Calculated properties

We ran ωB97M-V//ωB97X-D3(BJ) on gaseous TeCl2 (name: tellurium dichloride) and found that its Te 5p share of the extra electron's orbital in the relaxed anion is 83 %, its Cl 3p share of the extra electron's orbital in the relaxed anion is 17 % and its root-mean-square radius of the extra electron's orbital in the relaxed anion is 1.9 Å.
When the 96 O atoms in amorphous In-Ga-Zn oxide (In:Ga:Zn = 4:2:3) (defect-free, quenched sample 5) is calculated with r2SCAN (remark: not checked against measurements; a learned potential made the glass), the standard deviation over atoms of the initial-state O 1s shift is 0.40 eV, the lowest initial-state O 1s binding-energy shift (relative to their mean) is -1.20 eV and the highest initial-state O 1s binding-energy shift (relative to their mean) is 1.41 eV.
We ran B2GP-PLYP-D3(BJ)//ωB97X-D3(BJ) on the dissociation of MoOFCl into MoOF and Cl in the gas phase (remark: not checked against measurements) and found that its bond dissociation energy at 0 K is 4.37 eV.
We ran r2SCAN on a single interstitial Ru atom in a-AlN (charge state q = 0, lowest-energy site per supercell, averaged over supercells) (remark: a learned potential made the glass) and found that its Bader charge of Ru is -0.57 e and its net spin moment is 1.3 μB.